{"compound": "CdNiPCl", "space_group": "I-4m2", "method": "DFT (LDA)", "density of states within about 0.2 eV of the Fermi energy [states/eV per atom]": 0.640}
{"compound": "tetragonal Ba2Pd4PBi3", "space_group": "P4mm, tetragonal", "method": "PW91", "density of states within about 0.2 eV of the Fermi energy [states/eV per atom]": 0.546}
{"compound": "cubic CoPb", "space_group": "Pm-3m, cubic", "method": "DFT-r2SCAN", "density of states within about 0.2 eV of the Fermi energy [states/eV per atom]": 0.515, "⟨v_F⟩ [10⁵ m/s]": 6.030, "degree of spin polarisation around E_F [%]": -6.48, "largest local magnetic moment (spin contribution) [μ_B]": 1.337}
{"compound": "trigonal RuCo2Si6", "space_group": "P-3m1, trigonal", "system": "under uniaxial strain of +3% in the [0001] direction, other dimensions fixed", "method": "DFT-PBE", "density of states within about 0.2 eV of the Fermi energy [states/eV per atom]": 0.350}